Simulation summary

formula & space group & case & functional & result \\
\hline
(101)-oriented InPd$_{14}$Mg surface & P4/mmm & - & RPBE & adsorption energy of H by RPBE -0.47 eV; adsorption energy of O by RPBE 1.06 eV; adsorption energy of H less that of O by RPBE -1.53 eV \\
(210)-oriented Ge$_4$TeS$_3$ surface & Pmn2$_1$ & - & band alignment in G0W0 (on r²SCAN's bands) & ionisation energy by G0W0 5.28 eV; electron affinity by G0W0 at the most stable face 4.28 eV \\
YAl3N4 & Cm & - & DFT-r2SCAN & theoretical band gap 2.99 eV \\
Nb4As3 & Cmcm & (112) surface & DFT-r2SCAN & surface energy 1.67 J/m2 \\